Computed values

According to DFT-PBEsol, B3N5Sc2 in Imm2 has a G_VRH of 129.5 GPa, a VRH Young's modulus of 333.3 GPa, a ν_VRH of 0.287, a polycrystalline longitudinal sound velocity of 10.50 km/s, a transverse elastic wave velocity in the polycrystal of 5.743 km/s and a θD from elastic constants of 948.0 K.